HSE06 predicts that H₅LaPu (Cc) (remark: HSE06 closes the semilocal gap, though in our runs on magnetic salts it nearly always widened so narrow a gap, so its electrons may have settled in another state) has a theoretical energy gap of 0.00 eV.

r2SCAN+rVV10 predicts that K2SrCdBi2 (Pmc21) has a hole effective mass along [001] of 0.30 m_e, a m_h* along a of 0.40 m_e and an effective hole mass parallel to b of 2.4 m_e.

r2SCAN predicts that F₇NpRb₂ (C2/c) has a volume per atom of 16.2 A^3/atom.

r2SCAN+U+rVV10 gives Br₆NiRb₂ (Fm3̄m) a magnetization M of 0.00 μB per atom.